{"compound": "KCN", "space_group": "R3m", "method": "hybrid DFT (HSE06)", "computed direct gap Eg^dir [eV]": 7.25}
{"compound": "BaTiS3", "space_group": "C2221", "method": "DFT (r2SCAN)", "net magnetic moment μ [μB per atom]": 0.00}
{"compound": "Cs3KHgSe3", "space_group": "P-62c", "method": "hybrid DFT (HSE06)", "computed band gap [eV]": 2.40}
{"compound": "Lu2TeO6", "space_group": "P21212", "method": "hybrid DFT (HSE06)", "enthalpy of formation [eV/atom]": -2.58}